Simulation summary

compound & system & theory & remark & result \\
\hline
bulk Ge (Fd-3m) containing Tl_Ge defects at a site fraction of 0.781% (3.4×10²⁰ cm⁻³) & periodic array of neutral dopants, at the undoped r2SCAN lattice, no spin-orbit coupling, conduction band edge taken at L & TASK on r2SCAN geometries & not checked against measurements & energy separation of the Γ valley from the lowest conduction band minimum in the undoped crystal -0.077 eV; doping-induced shift of the Γ valley relative to the conduction band edge -0.001 eV; energy separation of the Δ valley at 0.81 ΓX from the conduction band edge in the undoped material 0.439 eV; change in E$_{valley}$ − E$_{c}$ on doping for the conduction valley at k = 0.81 ΓX -0.001 eV \\
gaseous AlMe2(OH2)⁻ & in loosely held pieces, anion of: aquadimethylaluminium & ωB97M-V//ωB97X-D3(BJ) & - & 2S+1 (ground state) 1 \\
bare Ru(0001) & ordered monolayer of the amine C6H7N (R-NH2 → RNH2*, R = phenyl), 3.17 molecules per nm², 1 per cell & rev-vdW-DF2 & this kind of calculation missed its lab check; such tilts were far too large & polar angle of the tail axis measured from the substrate normal 46 deg \\
CH$_{3}$Br adsorbed on the Si-terminated (112) surface of tetragonal MoSi$_{2}$ & - & r2SCAN+rVV10//rev-vdW-DF2 & the same calculation in rev-vdW-DF2 missed its lab check on binding energies & harmonic Gibbs free energy of adsorption at 10 Pa and 200 °C 0.58 eV; harmonic Gibbs free energy of adsorption at 10 Pa and 300 °C 0.78 eV; harmonic Gibbs free energy of adsorption at 10 Pa and 400 °C 0.98 eV \\
interstitial K in amorphous La$_{2}$O$_{3}$ & Fermi level at mid-gap & r²SCAN & not checked against measurements; a learned potential made the glass & thermodynamically stable charge state 1 e \\
Hf–NH$_{2}$ bond cleavage in gas-phase Hf(NH$_{2}$) & - & B2GP-PLYP-D3(BJ)//ωB97X-D3(BJ) & not checked against measurements; an atom's spin-orbit lowering may be too small & bond dissociation energy at 0 K 4.43 eV \\
gas-phase dissociative ionization e⁻ + Se(vinyl)2 → Se(vinyl) + C2H3⁺ + 2 e⁻ & - & r2SCAN-D4//ωB97X-D3(BJ) & not checked against measurements & 0 K thermochemical threshold energy 11.59 eV \\
clean Ir(111) & F atom (bonded to C) of intact adsorbed CF, coverage 0.98 per nm² & r2SCAN ΔSCF on r2SCAN+rVV10 geometries & its lab check passed, but had no case like this & BE(F 1s) relative to the Fermi edge with single-line experimental calibration 685.67 eV \\
clean W(110) & N atom (bonded to 2 H and C, and to W of the surface) of intact adsorbed aniline, coverage 0.88 per nm² & r2SCAN ΔSCF on r2SCAN+rVV10 geometries & its lab check passed, but had no case like this & BE(N 1s) relative to the Fermi edge with single-line experimental calibration 400.54 eV \\
the gas-phase dissociative ionization e⁻ + GaMe2(NHMe) → GaMe2⁺ + NHMe + 2 e⁻ & - & ωB97M-V//ωB97X-D3(BJ) & not checked against measurements & 0 K thermochemical threshold energy 9.54 eV \\
gaseous MoF2Cl & name: chlorodifluoromolybdenum & CCSD(T)//ωB97X-D3(BJ) & not checked against measurements & vertical ionization energy 9.61 eV; adiabatic IE 9.25 eV; vertical electron affinity 1.26 eV; adiabatic electron affinity (AEA) 1.74 eV; vertical photodetachment energy of the anion 2.70 eV \\
bixbyite indium sesquioxide & Ge$_{\mathrm{In}}$, S6-symmetric In site, charge +1 & r²SCAN & - & on-site force constant of Ge along the softest direction 16.9 eV/Å²; intermediate principal on-site spring constant k$_{mid}$ of germanium 22.4 eV/Å²; maximum principal value of the onsite force-constant tensor Φ$_{ii}$ of the germanium atom 22.4 eV/Å² \\